Calculated properties

1. YRu2Zn20(110) slab [Fd-3m], top layer a half layer of RuZn, then 2 Zn: r²SCAN outward displacement of the outermost Ru atoms relative to the slab centre -0.12 angstrom, outward displacement of the outermost Zn atoms relative to the slab centre -0.46 angstrom
2. LaSeF (lanthanum fluoride selenide) [P63/mmc], point defect F_i: r²SCAN with HSE06 band edges no. of unpaired e⁻ (charge +1) 0.00, no. of unpaired e⁻ (charge 0) 1, no. of unpaired e⁻ (charge -1) 0.00
3. Sc2S3 [Fddd], Sc migration by the interstitial mechanism, charge: 3, path: the easiest that leads in all three directions: r²SCAN on a learned potential's paths 3D migration barrier 2.17 eV
4. tetragonal SrHfO3 [I4/mcm], (001) surface, ending in HfO2 over SrO, from the bulk band edges: r²SCAN conduction band minimum below the vacuum level 1.02 eV
5. MgCd2S3 [Imm2], point defect F_S, Wyckoff position 2b at (0, 0.5, 0.27), most favourable chemical potential limit for the defect: r²SCAN with HSE06 band edges (remark: further charges may be stable) defect formation energy of the +1 charge state for E_F at the valence band edge -0.47 eV, defect formation energy of the -1 charge state for E_F at the valence band edge 4.18 eV
6. MoO3-II [P21/m], O vacancy, site 2e at 0.6 0.25 0.18: DD-RSH-CAM (remark: further charges may be stable) E_ZPL (hole capture, initial charge +1) 2.74 eV, reorganization energy for hole capture by the q = +1 defect 0.74 eV, mean phonon energy E_ph for capture of a hole by the +1 charge state 98 meV, lower-bound estimate of the Huang–Rhys parameter S for hole trapping in charge state +1 7.6, crossing-point barrier for nonradiative multiphonon hole capture by the center in charge state +1 1.34 eV, vertical emission energy for radiative hole capture by the +1 state 2.00 eV
7. K3(SeO4)F [I4/mcm], point defect Sm_K, 8h site at (0.19, 0.69, 0), under the most favorable growth conditions for the defect: r²SCAN with HSE06 band edges (remark: further charges may be stable) defect formation energy at mid-gap 1.22 eV
8. β-gallium oxide, C_O-F_O pair: PBE0 (remark: C_O–F_O(+6) may not be converged; C_O(+5) may not be converged) E_bind (C_O (q = +5) + F_O (q = +1) → (C_O–F_O) (q = +6), positive = bound) -1.24 eV
9. RhPtIn4(100) slab [P4/mmm], top layer RhIn2, then PtIn2: r²SCAN work function φ 4.40 eV
10. β-lutetium pyrosilicate(010) slab, top layer Lu, then 2 O, from the bulk band edges: r²SCAN conduction band minimum below the vacuum level 0.50 eV
11. ZnGaON [Pca21], point defect Mg_Ga: r²SCAN with HSE06 band edges (remark: further charges may be stable) no. of unpaired e⁻ (charge 0) 1, no. of unpaired e⁻ (charge -1) 0.00
12. bcc calcium, dilute limit of Cu doping: r²SCAN (remark: it replaces Ca) heat of solution ΔH_sol from the pure element 0.95 eV, solution energy E_sol at solute saturation 1.20 eV, change in volume on solute incorporation -44.5 Å³ per solute atom